First-principles data

formula; symmetry; system; method; remark; result
MnPtZn2; I4/mmm; at 3 GPa; DFT (PBEsol); -; "elastic constant C12 118.7 GPa; elastic constant C13 157.5 GPa; elastic constant C33 188.1 GPa; elastic constant C44 108.3 GPa; largest spin moment on one atom 3.469 μB; Poisson's ratio (Hill average) 0.331"
Cr₃FeAl₄ intermetallic; P4/mmm; -; MACE-MPA-0 (machine-learned potential); not the ground state; bulk modulus 107 GPa